rubidium potassium zinc hydride RbKZnH4 in Cmcm / HSE / theoretical band gap: 4.30 eV
Sc4C2SeS in P-6m2 / r²SCAN / theoretical band gap: 0.00 eV
plutonium bromide PuBr4 in C2/m / HSE / theoretical band gap: 1.37 eV
cesium vanadium sulfide Cs2VS3 in Cmcm / HSE / theoretical band gap: 1.95 eV
AgBrF in C2/c / HSE / theoretical band gap: 0.00 eV
Ta3CSe3 in R-3 / HSE / theoretical band gap: 0.00 eV
gallium niobium telluride GaNb4Te8 in R3m / HSE / theoretical band gap: 0.70 eV
Y2Zn4Ga3Al in P-4m2 / r²SCAN / theoretical band gap: 0.00 eV
Sc6SbAs3P2 in C2/m / HSE / theoretical band gap: 0.00 eV
Al2GeSe4 in Cccm / r²SCAN / theoretical band gap: 1.76 eV
potassium lithium hafnium fluoride KLiHfF6 in P-31c / r²SCAN / theoretical band gap: 8.43 eV
TaRh9Sn2 in P4/mmm / HSE / theoretical band gap: 0.00 eV
rubidium sodium cadmium fluoride Rb2NaCdF6 in Fm-3m / HSE / theoretical band gap: 0.20 eV
AgBi2S3F in P21/m / HSE / theoretical band gap: 1.47 eV
Ti(N3)Cl3 in P-1 / HSE / theoretical band gap: 3.55 eV
bismuth iron fluoride Bi2FeF8 in C2/m / HSE / theoretical band gap: 3.35 eV
lithium calcium iron oxide LiCa3FeO6 in R-3c / r²SCAN+U / theoretical band gap: 1.67 eV
sodium calcium osmium oxide Na3Ca3OsO8 in R-3m / HSE / theoretical band gap: 1.22 eV
Cs2HfCl2F4 in C2/m / r²SCAN+rVV10 / theoretical band gap: 6.28 eV
yttrium silver sulfide YAgS2 in Pnma / HSE / theoretical band gap: 1.79 eV
ordered Cs0.5Rb0.5Po2 in P4/mmm / r²SCAN+rVV10 / theoretical band gap: 0.00 eV
thallium niobium fluoride TlNbF6 in R-3 / HSE / theoretical band gap: 5.32 eV
Rb2HgB9Se9 in P-1 / HSE / theoretical band gap: 2.84 eV
C12H4B2Br2Cl4 in C2/c / r²SCAN+rVV10 / theoretical band gap: 2.10 eV
potassium thallium indium iodide K2TlInI4 in P2/m / HSE / theoretical band gap: 3.28 eV
Na2In2RhO6 in C2/m / HSE / theoretical band gap: 1.29 eV
C6H12N2O6P2Zn2 in P21/c / HSE / theoretical band gap: 7.06 eV
barium gallium antimonide BaGa2Sb2 in R-3m / HSE / theoretical band gap: 0.00 eV [experimental value: BaGa2Sb2 (orthorhombic, Pnma): band gap 0.35 eV (approximate)]
ordered CaAs0.5P0.5 in P3m1 / HSE / theoretical band gap: 0.53 eV
alpha-PbGe4O9 / HSE / theoretical band gap: 5.11 eV
calcium fluoride Ca3F7 in C2/m / HSE / theoretical band gap: 3.15 eV
calcium titanium nitride Ca4TiN4 in P-1 / GW (G0W0@r²SCAN) / theoretical band gap: 2.61 eV